Simulation summary

formula; space group; system; method; E_strained − E_unstrained [meV/atom]; average in-plane normal stress (+ tensile, − compressive) [GPa]
trigonal CsKPbF6; #156; -3% (0001) biaxial strain; GGA-PBEsol; 4.670; -1.405